Simulation summary

Task: estimate the HSE06 hybrid DFT result for a neutral Al vacancy in In2AlP3 (P3m1) (24-atom cell) (remark: doubtful: the moment doesn't fit the electron count, so bands are partly filled on this k-mesh).
Answer: calculated widest gap near the Fermi level 0.841 eV, calculated gap between filled and empty levels 0.000 eV, net spin moment of the cell 2 μB and largest spin moment on one atom 0.278 μB

Q: What does HSE03 give for a neutral Nb-on-Al antisite in AlNbO4 (I-4m2) (30-atom cell)?
A: The calculated widest gap near the Fermi level is 3.076 eV and the calculated gap between filled and empty levels is 0.000 eV.

Q: What does DFT (PBEsol) give for an In substitutional on Pd (InPd) in monoclinic PtPdSi (C2/m, monoclinic) (on 1 of 8 sublattice sites)?
A: The density of states within about 0.4 eV of the Fermi level is 0.473 states/eV per atom.

Q: What does r2SCAN meta-GGA give for N substituting for B (site 1 of 2) in Ta3V3B4 (P2/m) (25% N) (remark: doubtful: the average over energy may be far from the value at the Fermi level itself, and can even change the other way)?
A: The density of states within about 0.4 eV of the Fermi level is 0.347 states/eV per atom.

Task: estimate the r²SCAN+SOC result for neutral H at an interstitial site (H_i) in rhombohedral TiW2B6 (R-3m, rhombohedral) (36-atom supercell).
Answer: density of states within about 0.4 eV of the Fermi level 0.352 states/eV per atom

Q: What does DFT (PBE) give for the (11-20) surface of 9R-ZnS (R3m) (5.6 Å film)?
A: The electron affinity is 3.26 eV.
Experiment gives ZnS (phase not stated) an electron affinity of 3.9 eV (300 K).

Task: estimate the optB88-vdW result for the (110) face of rock-salt zirconium nitride (Fm-3m, cubic) (slab thickness = 6.5 Å).
Answer: density of states within about 0.2 eV of the Fermi level 0.500 states/eV per atom

Q: What does DFT (PBEsol) give for monoclinic Ti5Pd3Si8 (Pm, monoclinic)?
A: The formation energy is -0.64 eV per atom.

Task: estimate the PBEsol0 result for an In substitutional on Ga (InGa) (site 3 of 4) in trigonal Ga4SbAs3 (P3m1, trigonal) (on 1 of 16 sublattice sites).
Answer: calculated widest gap near the Fermi level 0.901 eV and calculated gap between filled and empty levels 0.901 eV
In experiments on GaAs0.75Sb0.25 (alloy, F-43m), the band gap is 1.08 eV (film, 300 K, photoemission).

Task: estimate the r2SCAN meta-GGA result for rhombohedral GeSi5N8 (R-3m, rhombohedral).
Answer: calculated widest gap near the Fermi level 2.990 eV and calculated gap between filled and empty levels 2.990 eV

Q: What does PBE+D3(BJ) give for Bi substituting for Te in PtTe2 (P-3m1) (1 in 18)?
A: The substitution energy is 0.06 eV.

Q: What does r2SCAN meta-GGA give for a neutral Ga vacancy defect (VGa) in rhombohedral LuIn2GaO6 (R3, rhombohedral) (40-atom supercell)?
A: The net spin moment of the cell is 3 μB and the largest spin moment on one atom is 0.573 μB.

Q: What does optB88-vdW give for a sheet of monoclinic ScSbSeTe2 (Cm, monoclinic) (1L) (remark: doubtful)?
A: The ionization potential is 4.98 eV.

Task: estimate the r2SCAN meta-GGA result for the (010) face of monoclinic Al3Ga3As4Sb2 (Cm, monoclinic) (slab thickness = 18.8 Å).
Answer: electron affinity 4.05 eV

Task: estimate the DFT (PBE) result for chalcopyrite zinc germanium phosphide (I-42d, tetragonal) (remark: doubtful).
Answer: mean electron effective mass 0.22 electron masses

Q: What does PET-OMAD-S (machine-learned potential) give for the (010) face of orthorhombic lead(II) chloride (slab thickness = 4.5 Å)?
A: The surface energy is 0.08 J/m².

Task: estimate the DFT (PBEsol) result for the (10-10) face of trigonal Ni6AuCu2Sn3 (P-3m1, trigonal) (slab thickness = 7.3 Å).
Answer: work function 4.72 eV

Q: What does DFT-LDA give for the (001) face of rock-salt lead selenide (slab thickness = 9.2 Å)?
A: The electron affinity is 4.06 eV.
When PbSe (Fm-3m) is measured, the electron affinity is 4.2 eV.

Q: What does r²SCAN+D3(BJ) give for a sheet of ZrSnS4 (P2/m) (1 layer)?
A: The formation energy is -1.08 eV per atom.

Task: estimate the DFT (PBE) result for a Bi substitutional on Se (BiSe) in monoclinic Mg4SSeTe2 (Pm, monoclinic) (on 1 of 4 sublattice sites) (remark: doubtful).
Answer: net spin moment of the cell 0.333 μB and largest spin moment on one atom 0.096 μB

Q: What does PET-MAD-S 1.6 (machine-learned potential) give for the (110) face of tetragonal TaZrCN (P4/mmm, tetragonal) (slab thickness = 9.0 Å)?
A: The surface energy is 1.37 J/m².

Q: What does PBE+D3 give for the (010) surface of GeSiO4 (Cmmm) (15.3 Å film)?
A: The electron affinity is 5.36 eV.

Q: What does MACE-MPA-0+D3(BJ) (machine-learned potential) give for a neutral Y vacancy defect (VY) (site 2 of 2) in rhombohedral Sc2Y2AlN5 (R3m, rhombohedral) (30-atom supercell, referenced to the pure elements)?
A: The formation energy is 7.03 eV.

Task: estimate the r2SCAN meta-GGA result for the (110) face of tetragonal ScTaFeCo (P4mm, tetragonal) (slab thickness = 4.3 Å).
Answer: calculated band gap 0.00 eV

Q: What does r2SCAN meta-GGA give for neutral Cu at an interstitial site (Cu_i) in orthorhombic CsAg2I3 (Cmcm, orthorhombic) (24-atom supercell)?
A: The calculated widest gap near the Fermi level is 1.652 eV and the calculated gap between filled and empty levels is 0.000 eV.

Q: What does PET-OMAD-S (machine-learned potential) give for the (110) surface of LiCuO (I4/mmm) (12.0 Å film)?
A: The surface energy is 0.42 J/m².

Task: estimate the DFT-LDA result for rhombohedral CdZn4Te5 (R3m, rhombohedral).
Answer: hole mass (harmonic mean over directions) 0.222 m_e

Q: What does MACE-MPA-0 (machine-learned potential) give for the (11-20) face of rhombohedral TiHfCN (R-3m, rhombohedral) (slab thickness = 4.7 Å)?
A: The surface energy is 3.03 J/m².

Task: estimate the r2SCAN meta-GGA result for an Au substitutional on Ag (AuAg) in cubic MgAg2Al (Fm-3m, cubic) (on 1 of 16 sublattice sites).
Answer: density of states within about 0.4 eV of the Fermi level 0.222 states/eV per atom

Task: estimate the DFT-LDA result for a Bi substitutional on Pb (BiPb) in rhombohedral MgAu2PbSn2 (R3m, rhombohedral) (on 1 of 4 sublattice sites).
Answer: density of states within about 0.4 eV of the Fermi level 0.374 states/eV per atom

Q: What does PBE+D3(BJ) give for a neutral W vacancy defect (VW) in trigonal WMoS2Se2 (P3m1, trigonal) (24-atom supercell) (remark: doubtful: the moment doesn't fit the electron count, so bands are partly filled on this k-mesh)?
A: The calculated gap between filled and empty levels is 0.000 eV.

Task: estimate the MACE-MPA-0 (machine-learned potential) result for a neutral Ge vacancy defect (VGe) (site 6 of 8) in trigonal SiGe2 (P3m1, trigonal) (36-atom supercell, Ge-rich conditions).
Answer: formation energy 1.69 eV